PBE run on Rb3Cl2Br (P-6m2, hexagonal), Se incorporated on the Br sublattice (Se_Br), 1 out of 4 finished: substitution energy = 2.91 eV
PET-OMat-S+D3(BJ) (machine-learned potential) run on SrCsICl2 (P4mm, tetragonal) finished: E_form = -2.37 eV per atom